Simulation summary

compound, theory, remark, inter-sample SD of the (+1/-1) defect transition level from each charge state's minimum-energy site (non-hydride configurations excluded at q = -1) [eV]
interstitial hydrogen in amorphous indium tin zinc oxide (In:Sn:Zn = 3:1:2), DD-PBE0, a learned potential made the glass; not checked against measurements, 0.08
interstitial hydrogen in amorphous SnO₂, hybrid DFT (HSE06), a learned potential made the glass; not checked against measurements; the RPA puts such levels lower in energy, 0.07